First-principles data

DFT-PBE run on vacancy-ordered double perovskite K2SeBr6 finished: a-axis lattice constant = 10.69 angstrom, density = 3.462 g/cc, nearest-neighbor distance averaged over all atoms = 2.862 angstrom [experiment: a = 10.38 Å (K2PtCl6 type (J1_1))]
DFT-PBEsol run on orthorhombic MgCdSSe (#25) finished: heat of formation = -0.94 eV per atom
DFT (r2SCAN) run on monoclinic InZnSiN3 (#9), +2.4% biaxial strain parallel to (001) finished: cell volume per atom = 12.2 Å³/atom
DFT (LDA) run on orthorhombic BaTiO3 (#38), +0.75% biaxial strain parallel to (010) (remark: doubtful) finished: hole effective mass (harmonic mean over directions) = 1.165 mₑ